hydroxylated (101) face of α-cristobalite SiO2 with 4.9 OH nm⁻² present as single silanols, band of the O-H stretch of weakly hydrogen-bonded OH bonded to Si (the higher in wavenumber of 2 such; 3 modes per cell) at the reacting site before the step O-H* + SiPh(OMe)3 → O-SiPh(OMe)2* + MeOH, 1.6 nm² supercell by PBEsol (remark: such values missed their lab check in r2SCAN+rVV10) -> intensity-weighted ⟨ν̃_harm⟩ 3588 cm^-1